First-principles data

ωB97M-V//r²SCAN+rVV10 run on CdF2 (111) surface, reaction Cd* + F* + CH3COOH(g) → Cd(CH3COO)* + HF(g) at a top Cd atom (originally bonded to 7 F), 1.50 nm² slab cell (remark: not checked against measurements) finished: reaction energy for uptake of the ligand = -0.29 eV
RPBE//r²SCAN+rVV10 run on bare wz-ZnO(10-10), reaction Zn* + Hacac(g) → Zn(acac)* + H* (on O) at a top Zn atom (originally bonded to 3 O), 1.34 nm² slab cell (remark: not checked against measurements) finished: reaction energy for uptake of the ligand = -1.08 eV
r²SCAN+rVV10 run on MnCl2 (10-14) surface, reaction Mn* + Cl* + Hacac(g) → Mn(acac)* + HCl(g) at a top Mn atom (originally bonded to 5 Cl), 1.58 nm² slab cell (remark: not checked against measurements) finished: reaction energy for uptake of the ligand = 0.18 eV
ωB97M-V//r²SCAN+rVV10 run on MgCl2(10-14), reaction Mg(C2H5)* + Cl* + C2H6(g) → Mg(C2H5)2* + HCl(g) at a top Mg atom (originally bonded to 5 Cl), 1.56 nm² cell (remark: not checked against measurements) finished: reaction energy for uptake of the ligand = 2.92 eV
r²SCAN+rVV10 run on ZnF2(110), reaction Zn(OCH3)* + F* + CH3OH(g) → Zn(OCH3)2* + HF(g) at a top Zn atom (originally bonded to 5 F), 1.65 nm² cell (remark: not checked against measurements) finished: reaction energy for uptake of the ligand = 0.15 eV
rev-vdW-DF2//r²SCAN+rVV10 run on 5-coordinated surface site of GaF3 (01-12), reaction Ga* + F* + Zn(C2H5)2(g) → Ga(C2H5)* + ZnF(C2H5)(g) at a top Ga atom (originally bonded to 5 F), 2.01 nm² slab cell (remark: not checked against measurements; a state may be metastable) finished: reaction energy for uptake of the ligand = 0.01 eV
r²SCAN+rVV10 run on fluorinated monoclinic ZrO2(-111), with 18.0 F per nm², reaction Zr(C2H5)2* + F* + C2H6(g) → Zr(C2H5)3* + HF(g) at a top Zr atom (originally bonded to already come out onto the surface, 6.4 Å from its site, and has 6 F), in a rebuilt form of the surface, 1.33 nm² cell (remark: not checked against measurements; includes a rearrangement of the surface; the surface has many rebuilt forms, and lower ones may exist; the surface is metastable, as it has a lower form) finished: reaction energy for uptake of the ligand = 2.90 eV
HSE06-D3(BJ)//r²SCAN+rVV10 run on CoCl2(10-14), reaction Co* + en(g) → Co(en)* (en = ethylenediamine) at a top Co atom (originally bonded to 5 Cl), 1.49 nm² cell (remark: not checked against measurements) finished: reaction energy for uptake of the ligand = -1.83 eV